Computed values

formula, space group, case, method, remark, result
In2SeS, "Pnma, orthorhombic", -, LDA, doubtful: it includes the strain energy of another functional's geometry, formation energy -0.53 eV per atom
BiGa2N3, "P3m1, trigonal", -, r2SCAN, -, formation energy 0.04 eV per atom
Ru3Sb4, "C2/m, monoclinic", +0.75% axial strain in the [010] direction, PBEsol, -, volume per atom 19.6 Å^3/atom
Pb2SnTiO6, "P4/mmm, tetragonal", -, MACE-MPA-0 (machine-learned potential), -, VRH shear modulus G 80.79 GPa; modulus of elasticity (Hill average) 207.7 GPa; C11 274.1 GPa; C12 109.2 GPa; C13 106.1 GPa; C33 259.1 GPa
ZrMoCS, "P-6m2, hexagonal", -, MACE-MPA-0 (machine-learned potential), -, incompressibility 166 GPa
WHfS2Te2, "P3m1, trigonal", -, rVV10, -, formation energy -0.66 eV per atom
GaAlN2, P3m1, P3m1 order with 33% unlike pairs, PBE+D3, doubtful: it includes the strain energy of another functional's geometry, formation energy -1.02 eV per atom
AgCuAl2S4, "I-4, tetragonal", -, MACE-MPA-0 (machine-learned potential), -, VRH shear modulus G 22.58 GPa; modulus of elasticity (Hill average) 60.86 GPa; C11 85.82 GPa; C12 56.87 GPa; C13 57.98 GPa; C33 82.76 GPa
Al4TeSeS2, "P3m1, trigonal", P3m1 atomic arrangement with 0% mixed pairs, PBE+D3(BJ), -, formation energy -0.64 eV per atom
Ca2H3NO6, "P-62m, hexagonal", -, PBEsol, -, mh* (harmonic average over directions) 3.225 mₑ
KFeSe2, "C2/c, monoclinic", (001)-plane biaxial strain: +0.75%, SevenNet-0 (machine-learned potential), -, volume per atom 28.8 Å^3/atom
KNaFeF4, I4mm, -2% uniaxial strain along [001], PBEsol, -, magnetic moment per atom 0.00 Bohr magnetons per atom
La4N2S3, "Pnnm, orthorhombic", -, HSE06, -, computed band gap 2.00 eV
PbSi4Ge5, "R3m, rhombohedral", -, LAK, doubtful: it includes the strain energy of another functional's geometry, formation energy 0.16 eV per atom
Mo2F5, C2/c, on the lattice of Cr2F5, r2SCAN, -, highest spin magnetic moment among all atomic sites 2.068 μB
LiInHf2O6, "Pmm2, orthorhombic", P = 6 GPa, HSE06@PBE, -, computed band gap 3.77 eV